crystal & symmetry & functional & result \\
\hline
Cu$_9$Ca$_2$Sr & R$\bar{3}$m & DFT-r2SCAN & unscreened Drude plasma energy 4.25 eV; lowest unscreened intraband plasma energy over electric-field directions 3.96 eV; lowest plasmon frequency 8.79 eV; plasmonic quality factor −ε$_1$/ε$_2$ at 633 nm 1.2; solar absorptance of an opaque sample 27 %; daylight transmittance of a 10 nm film 41 % \\
LaCa$_4$Te$_5$ & I4/mmm & r2SCAN+rVV10 & unscreened Drude plasma energy 2.18 eV; lowest unscreened intraband plasma energy over electric-field directions 0.71 eV; lowest plasmon frequency 0.99 eV; interband transition threshold 1.42 eV; photon-energy span of the clear window above the plasmon 0.43 eV; solar absorptance of an opaque sample 76 % \\
Ag$_5$Te$_3$ & I4/mcm & r2SCAN+rVV10 & unscreened Drude plasma energy 2.97 eV; lowest unscreened intraband plasma energy over electric-field directions 2.43 eV; lowest plasmon frequency 1.16 eV; photon-energy span of the clear window above the plasmon 0.00 eV; solar absorptance of an opaque sample 61 %; daylight transmittance of a 10 nm film 29 % \\
AlGaBa$_3$Ge$_2$ & Imm2 & DFT-r2SCAN & unscreened Drude plasma energy 2.06 eV; lowest unscreened intraband plasma energy over electric-field directions 0.64 eV; lowest plasmon frequency 0.62 eV; photon-energy span of the clear window above the plasmon 0.00 eV; solar absorptance of an opaque sample 58 %; daylight transmittance of a 10 nm film 31 % \\
GaRhTi & P$\bar{6}$2m & DFT-r2SCAN & unscreened Drude plasma energy 1.72 eV; lowest plasmon frequency 14.26 eV; solar absorptance of an opaque sample 44 %; daylight transmittance of a 10 nm film 14 %; spectral width of the hyperbolic regime 0.00 eV; average imaginary part of the interband relative permittivity (800–2500 nm) 31 \\
PtPd$_3$Ca$_4$ & P4/mmm & DFT-r2SCAN & unscreened Drude plasma energy 3.76 eV; lowest unscreened intraband plasma energy over electric-field directions 3.70 eV; lowest plasmon frequency 9.99 eV; plasmonic quality factor −ε$_1$/ε$_2$ at 633 nm 1.2; solar absorptance of an opaque sample 31 %; daylight transmittance of a 10 nm film 44 % \\
ScCa$_2$O$_3$ & Immm & DFT-r2SCAN & unscreened Drude plasma energy 4.23 eV; lowest unscreened intraband plasma energy over electric-field directions 3.80 eV; lowest plasmon frequency 2.34 eV; photon-energy span of the clear window above the plasmon 3.11 eV; plasmonic quality factor −ε$_1$/ε$_2$ at 633 nm 1.1; solar absorptance of an opaque sample 42 % \\
Zn$_{23}$La$_6$Ge & Fm$\bar{3}$m & DFT-r2SCAN & unscreened Drude plasma energy 2.57 eV; lowest plasmon frequency 12.37 eV; plasmonic quality factor −ε$_1$/ε$_2$ at 633 nm 0.18; solar absorptance of an opaque sample 35 %; daylight transmittance of a 10 nm film 16 %; average imaginary part of the interband relative permittivity (800–2500 nm) 48 \\